Calculated properties

(0001)-oriented wurtzite Al0.67Sc0.33N between short-circuited titanium-terminated TiN(111) electrodes, 8 cation planes thick, ordered alloy with zigzag chains of the rarer cation, rock-salt TiN strained to fit the film, abrupt single-domain model, with 1/3 N removed and 1/3 O added for each outermost cation at its top interface, polarized toward the top interface, planes counted from the interface that the polarization points away from; r²SCAN+rVV10 (remark: not checked against measurements; the electrode is strained by up to 5.6%); out-of-plane polar cation–anion displacement in cation layer 7 0.50 Å